| Crystal | Space group | System | Theory | Remark | Result |
|---|---|---|---|---|---|
| D03 TaW<sub>3</sub> | - | - | PBE | - | electronic DOS in a window of about ±0.2 eV centered on the Fermi energy 0.389 states/eV per atom; mean Fermi speed 7.600 10⁵ m/s |
| MgZnSiS<sub>4</sub> | Imma | - | LDA | doubtful: it includes the strain energy of another functional's geometry | formation enthalpy -0.9 eV per atom |
| In<sub>3</sub>GaP<sub>3</sub>As | Pm | - | GLLB-SC | - | calculated band gap 0.6 eV |
| Y<sub>2</sub>OTe<sub>2</sub> | P-6m2 | (11-20) surface plane, 8.0 Å thin film | HSE06@PBE | - | electron affinity (EA) 2.9 eV |
| 1T-HfS<sub>2</sub> | P-3m1 | 2D sheet, 5L | MS2 | - | ionisation energy 6.5 eV |
| EuIn<sub>2</sub>Bi<sub>2</sub> | P-3m1 | - | r2SCAN | - | calculated band gap 0.0 eV |
| W2HfMoS4Se4 | Pm | sheet, 1 layer | r²SCAN+rVV10 | - | electronic DOS in a window of about ±0.2 eV centered on the Fermi energy 0.382 states/eV per atom |
| 3R-CaSi<sub>2</sub> | - | Ga-for-Si substitution (Ga<sub>Si</sub>), substitution level 1/32 | r2SCAN | - | electronic DOS in a window of about ±0.4 eV centered on the Fermi energy 0.142 states/eV per atom |